Compound & System & Functional & Remark & Result \\
\hline
amorphous In-Ga oxide (In:Ga = 1:5) & O atom (neighbours Ga at 1.84 Å (which has 4 O), Ga at 1.84 Å (4 O), In at 2.26 Å (6 O)), defect-free, quenched sample 3, 1 eV broadening, energy scale calibrated to ZnO's measured peak & r2SCAN with a full core hole & such values missed their lab check; a learned potential made the glass & photon energy at which the O K-edge absorption cross section first reaches 0.25 Mb 532.54 eV; center of mass of the O K-edge XAS spectrum between 528 and 548 eV 538.35 eV; location of the 1st of 2 maxima in the O K-edge absorption cross-section 534.4 eV; O K-edge NEXAFS peak energy (2nd peak out of 2) 539.3 eV \\
amorphous indium zinc oxide with an atomic In:Zn ratio of 1:2 & O atom (neighbours Zn at 1.93 Å (which has 4 O), Zn at 1.97 Å (4 O), Zn at 1.97 Å (4 O), In at 2.20 Å (5 O); 2.74 Å from the defect) at an O vacancy (charge 0; the missing O was bonded to 2 In and 2 Zn; nearest metals Zn at 1.7 Å, In at 2.1 Å, In at 2.1 Å, Zn at 2.7 Å and Zn at 3.3 Å), broadened by 1 eV, energy scale aligned to the experimental peak of ZnO & r2SCAN with half a core hole & such values missed their lab check; a learned potential made the glass; it may ionize in a larger cell & photon energy at which the O K-edge absorption cross section first reaches 0.25 Mb 531.19 eV; center of mass of the O K-edge XAS spectrum between 528 and 548 eV 538.77 eV; location of the 1st of 3 maxima in the O K-edge absorption cross-section 537.3 eV; O K-edge NEXAFS peak energy (2nd peak out of 3) 543.7 eV; O K-edge XANES peak position (peak 3 of 3) 546.5 eV \\
amorphous indium gallium oxide with an atomic In:Ga ratio of 2:1 & O atom (neighbours Ga at 1.83 Å (which has 4 O), Ga at 1.88 Å (4 O), In at 2.45 Å (7 O), In at 2.62 Å (6 O)), undefected host, quenched structure no. 1, broadening width 1 eV, energies corrected to reproduce the experimental peak in ZnO & r2SCAN with a full core hole & such values missed their lab check; a learned potential made the glass & photon energy at which the O K-edge absorption cross section first reaches 0.25 Mb 532.31 eV; center of mass of the O K-edge XAS spectrum between 528 and 548 eV 538.61 eV; location of the 1st of 3 maxima in the O K-edge absorption cross-section 534.1 eV; O K-edge NEXAFS peak energy (2nd peak out of 3) 537.3 eV; O K-edge XANES peak position (peak 3 of 3) 543.0 eV \\
amorphous Ga-Zn oxide (Ga:Zn = 1:1) & O atom (neighbours Ga at 1.83 Å (which has 4 O), Ga at 1.84 Å (4 O), Zn at 1.95 Å (4 O), Zn at 2.33 Å (5 O)), defect-free, quenched sample 6, 1 eV broadening, energy scale calibrated to ZnO's measured peak & r2SCAN with a full core hole & such values missed their lab check; a learned potential made the glass & photon energy at which the O K-edge absorption cross section first reaches 0.25 Mb 533.07 eV; center of mass of the O K-edge XAS spectrum between 528 and 548 eV 539.08 eV; location of the 1st of 3 maxima in the O K-edge absorption cross-section 534.8 eV; O K-edge NEXAFS peak energy (2nd peak out of 3) 537.2 eV; O K-edge XANES peak position (peak 3 of 3) 542.4 eV \\
In-Ga-Zn oxide (amorphous, 1:4:1 metal atomic ratio) & O atom (neighbours Ga at 1.86 Å (which has 4 O), Ga at 1.88 Å (4 O), Ga at 1.89 Å (5 O)), undefected host, quenched structure no. 4, broadening width 1 eV, energies corrected to reproduce the experimental peak in ZnO & r2SCAN with half a core hole & such values missed their lab check; a learned potential made the glass & photon energy at which the O K-edge absorption cross section first reaches 0.25 Mb 533.05 eV; center of mass of the O K-edge XAS spectrum between 528 and 548 eV 539.30 eV; O K-edge XAS peak position (only peak) 538.5 eV \\
InGaZnO$_4$ quenched into the amorphous state at 270 K ps⁻¹ & O atom (neighbours Ga at 1.84 Å (which has 4 O), Zn at 2.02 Å (4 O), In at 2.03 Å (4 O); 3.01 Å from the defect) at an O vacancy (charge 0; the missing O was bonded to 1 In and 2 Zn; nearest metals Zn at 1.7 Å, Zn at 1.7 Å, In at 2.5 Å, Ga at 3.6 Å and Zn at 3.6 Å), broadened by 1 eV, energy scale aligned to the experimental peak of ZnO & r2SCAN with half a core hole & such values missed their lab check; a learned potential made the glass & photon energy at which the O K-edge absorption cross section first reaches 0.25 Mb 530.74 eV; center of mass of the O K-edge XAS spectrum between 528 and 548 eV 538.79 eV; location of the 1st of 5 maxima in the O K-edge absorption cross-section 531.4 eV; O K-edge NEXAFS peak energy (2nd peak out of 5) 535.0 eV; O K-edge XANES peak position (peak 3 of 5) 539.2 eV; oxygen K-edge absorption peak energy (4th of 5 peaks) 543.6 eV \\
amorphous Ga-Zn oxide (Ga:Zn = 2:1) & O atom (neighbours Ga at 1.86 Å (which has 4 O), Zn at 1.98 Å (4 O), Zn at 2.00 Å (5 O)), defect-free, quenched sample 3, 1 eV broadening, energy scale calibrated to ZnO's measured peak & LAK with a full core hole on r2SCAN geometries & such values missed their lab check; a learned potential made the glass & photon energy at which the O K-edge absorption cross section first reaches 0.25 Mb 531.76 eV; center of mass of the O K-edge XAS spectrum between 528 and 548 eV 538.56 eV; location of the 1st of 4 maxima in the O K-edge absorption cross-section 533.5 eV; O K-edge NEXAFS peak energy (2nd peak out of 4) 536.0 eV; O K-edge XANES peak position (peak 3 of 4) 538.5 eV; oxygen K-edge absorption peak energy (4th of 4 peaks) 543.7 eV \\
amorphous indium gallium oxide with an atomic In:Ga ratio of 1:1 & O atom (neighbours In at 2.07 Å (which has 5 O), In at 2.09 Å (6 O), In at 2.09 Å (6 O)), undefected host, quenched structure no. 8, broadening width 1 eV, energies corrected to reproduce the experimental peak in ZnO & LAK with a full core hole on r2SCAN geometries & such values missed their lab check; a learned potential made the glass & photon energy at which the O K-edge absorption cross section first reaches 0.25 Mb 531.35 eV; center of mass of the O K-edge XAS spectrum between 528 and 548 eV 538.35 eV; location of the 1st of 2 maxima in the O K-edge absorption cross-section 532.9 eV; O K-edge NEXAFS peak energy (2nd peak out of 2) 538.4 eV \\
In-Ga-Zn oxide (amorphous, 5:1:3 metal atomic ratio) & O atom (neighbours Zn at 1.95 Å (which has 4 O), In at 2.10 Å (5 O), In at 2.20 Å (5 O), In at 2.37 Å (6 O); 1.8 Å from the defect) at an O vacancy (charge +2; the missing O was bonded to 2 In and 2 Zn; nearest metals Zn at 1.8 Å, Zn at 2.0 Å, In at 2.4 Å, In at 2.4 Å and Ga at 3.1 Å), broadened by 1 eV, energy scale aligned to the experimental peak of ZnO & LAK with a full core hole on r2SCAN geometries & such values missed their lab check; a learned potential made the glass; includes a lasting rearrangement of the glass & photon energy at which the O K-edge absorption cross section first reaches 0.25 Mb 531.43 eV; center of mass of the O K-edge XAS spectrum between 528 and 548 eV 538.33 eV; location of the 1st of 3 maxima in the O K-edge absorption cross-section 532.8 eV; O K-edge NEXAFS peak energy (2nd peak out of 3) 537.9 eV; O K-edge XANES peak position (peak 3 of 3) 545.6 eV \\
amorphous In-Ga-Zn oxide (In:Ga:Zn = 3:2:1) & O atom (neighbours Ga at 1.82 Å (which has 4 O), In at 2.09 Å (6 O), In at 2.14 Å (6 O)), defect-free, quenched sample 4, 1 eV broadening, energy scale calibrated to ZnO's measured peak & LAK with a full core hole on r2SCAN geometries & such values missed their lab check; a learned potential made the glass & photon energy at which the O K-edge absorption cross section first reaches 0.25 Mb 531.74 eV; center of mass of the O K-edge XAS spectrum between 528 and 548 eV 538.37 eV; location of the 1st of 2 maxima in the O K-edge absorption cross-section 533.3 eV; O K-edge NEXAFS peak energy (2nd peak out of 2) 538.9 eV \\
In-Ga-Zn oxide (amorphous, 2:1:1 metal atomic ratio) & O atom (neighbours Zn at 1.89 Å (which has 3 O), Zn at 1.99 Å (4 O), In at 2.16 Å (4 O), In at 2.28 Å (6 O); 2.69 Å from the defect) at an O vacancy (charge 0; the missing O was bonded to 2 In and 2 Zn; nearest metals Zn at 1.6 Å, In at 1.9 Å, In at 2.2 Å, Zn at 2.4 Å and In at 3.5 Å), broadened by 1 eV, energy scale aligned to the experimental peak of ZnO & r2SCAN with a full core hole & such values missed their lab check; a learned potential made the glass & photon energy at which the O K-edge absorption cross section first reaches 0.25 Mb 531.53 eV; center of mass of the O K-edge XAS spectrum between 528 and 548 eV 538.22 eV; location of the 1st of 2 maxima in the O K-edge absorption cross-section 534.7 eV; O K-edge NEXAFS peak energy (2nd peak out of 2) 538.8 eV \\
amorphous In-Ga-Zn oxide (In:Ga:Zn = 2:1:3) & O atom (neighbours Zn at 2.02 Å (which has 5 O), Ga at 2.07 Å (5 O), In at 2.15 Å (5 O), In at 2.25 Å (6 O)), defect-free, quenched sample 2, 1 eV broadening, energy scale calibrated to ZnO's measured peak & r2SCAN with a full core hole & such values missed their lab check; a learned potential made the glass & photon energy at which the O K-edge absorption cross section first reaches 0.25 Mb 531.81 eV; center of mass of the O K-edge XAS spectrum between 528 and 548 eV 538.32 eV; location of the 1st of 3 maxima in the O K-edge absorption cross-section 534.4 eV; O K-edge NEXAFS peak energy (2nd peak out of 3) 537.9 eV; O K-edge XANES peak position (peak 3 of 3) 541.2 eV \\
In-Ga-Zn oxide (amorphous, 2:3:1 metal atomic ratio) & O atom (neighbours Ga at 1.83 Å (which has 4 O), Ga at 1.87 Å (4 O), In at 2.00 Å (5 O)), undefected host, quenched structure no. 4, broadening width 1 eV, energies corrected to reproduce the experimental peak in ZnO & r2SCAN with half a core hole & such values missed their lab check; a learned potential made the glass & photon energy at which the O K-edge absorption cross section first reaches 0.25 Mb 532.57 eV; center of mass of the O K-edge XAS spectrum between 528 and 548 eV 539.30 eV; location of the 1st of 2 maxima in the O K-edge absorption cross-section 536.7 eV; O K-edge NEXAFS peak energy (2nd peak out of 2) 540.5 eV \\
amorphous In-Zn oxide (In:Zn = 1:5) & O atom (neighbours Zn at 1.89 Å (which has 4 O), Zn at 1.95 Å (4 O), Zn at 1.98 Å (4 O), Zn at 2.05 Å (4 O); 3.9 Å from the defect) at an O vacancy (charge +2; the missing O was bonded to 2 In and 2 Zn; nearest metals In at 2.2 Å, Zn at 2.2 Å, In at 2.4 Å, Zn at 2.5 Å and Zn at 3.2 Å), 1 eV broadening, energy scale calibrated to ZnO's measured peak & LAK with a full core hole on r2SCAN geometries & such values missed their lab check; a learned potential made the glass; the structure isn't a minimum in HSE06 & photon energy at which the O K-edge absorption cross section first reaches 0.25 Mb 531.89 eV; center of mass of the O K-edge XAS spectrum between 528 and 548 eV 538.68 eV; location of the 1st of 2 maxima in the O K-edge absorption cross-section 535.4 eV; O K-edge NEXAFS peak energy (2nd peak out of 2) 544.0 eV \\
amorphous indium zinc oxide with an atomic In:Zn ratio of 5:1 & O atom (of a hydroxyl; neighbours Zn at 2.04 Å (which has 4 O), In at 2.25 Å (6 O), In at 2.37 Å (6 O); H at 0.969 Å; 0.97 Å from the defect) at interstitial H (charge +1; as a hydroxyl; nearest metals Zn at 2.3 Å, Zn at 2.3 Å, In at 2.5 Å, In at 2.6 Å and In at 2.7 Å), broadened by 1 eV, energy scale aligned to the experimental peak of ZnO & r2SCAN with half a core hole & such values missed their lab check; a learned potential made the glass & photon energy at which the O K-edge absorption cross section first reaches 0.25 Mb 533.87 eV; center of mass of the O K-edge XAS spectrum between 528 and 548 eV 539.68 eV; location of the 1st of 3 maxima in the O K-edge absorption cross-section 536.0 eV; O K-edge NEXAFS peak energy (2nd peak out of 3) 539.4 eV; O K-edge XANES peak position (peak 3 of 3) 546.9 eV \\
In-Ga-Zn oxide (amorphous, 1:3:6 metal atomic ratio) & O atom (neighbours Ga at 1.82 Å (which has 4 O), Zn at 1.91 Å (4 O), Zn at 1.97 Å (4 O)), undefected host, quenched structure no. 6, broadening width 1 eV, energies corrected to reproduce the experimental peak in ZnO & r2SCAN with half a core hole & such values missed their lab check; a learned potential made the glass & photon energy at which the O K-edge absorption cross section first reaches 0.25 Mb 532.26 eV; center of mass of the O K-edge XAS spectrum between 528 and 548 eV 538.95 eV; location of the 1st of 2 maxima in the O K-edge absorption cross-section 537.1 eV; O K-edge NEXAFS peak energy (2nd peak out of 2) 542.8 eV \\